Simulation summary

tetragonal In₂AsP in P4̄m2, no. 115 was studied in GW (G0W0 from PBE), where its calculated smallest direct gap equals 0.596 eV.